Compound, Space group, Case, Method, Remark, Result
Sr4Au6GaSi, Fmm2, -, HSE12s+SOC, -, volume per atom 25.1 Å³ per atom
CaCuO2, P4/mmm, -0.75% uniaxial strain along [110], PET-MAD-S 1.6 (machine-learned potential), -, lowest optical-branch frequency at the BZ center (negative for an imaginary mode) 112.6 cm⁻¹
Al3N2As, P3m1, at the lattice parameters of Ga3N2As, MACE-MPA-0 (machine-learned potential), -, lowest optical-branch frequency at the BZ center (negative for an imaginary mode) 53.87 cm⁻¹
Lu4CS3, I4/mmm, -, r2SCAN, -, "ρab (phonon-limited, 300 K) 21.61 μΩ·cm; ρph(300 K) along c 28.82 μΩ·cm; electron-phonon coupling strength λ 0.461; mean free path le of conduction electrons at room temperature 7.016 nm"
In5N3As2, R-3m, -, HSE06, -, density of electronic states g(E) within roughly 0.2 eV on either side of the Fermi level 0.229 states/eV per atom
NaLaAuSb, F-43m, -, PET-OMat-S (machine-learned potential), -, modulus of rigidity (Hill average) 17.83 GPa; E_Hill 47.36 GPa; single-crystal elastic constant C11 76.92 GPa; single-crystal elastic constant C12 30.45 GPa; single-crystal elastic constant C44 14.92 GPa; νH 0.328
Cs5HBr3F, Cm, -, PBEsol, -, volume per atom 39.3 Å³ per atom
Ba3SSe2, P-3m1, -, r2SCAN, -, average electron effective mass 0.43 m_0
HfRuNiSi2, I-4m2, -, r2SCAN+SOC, -, density of electronic states g(E) within roughly 0.2 eV on either side of the Fermi level 0.425 states/eV per atom
AgCu2PSe4, I-42m, -, r2SCAN, without LO-TO splitting, maximum zone-center phonon frequency (no LO-TO splitting) 364 cm⁻¹
VO (vanadium(II) oxide), P4/nmm, strained +0.75% in shear between [100] and [001], HSE06, -, calculated band gap Eg 0.00 eV
LaRh2B2O, I4/mmm, -, PBEsol, -, density of electronic states g(E) within roughly 0.2 eV on either side of the Fermi level 0.359 states/eV per atom; modulus of rigidity (Hill average) 97.07 GPa; E_Hill 251.9 GPa; single-crystal elastic constant C11 315.2 GPa; single-crystal elastic constant C12 167.2 GPa; single-crystal elastic constant C13 145.3 GPa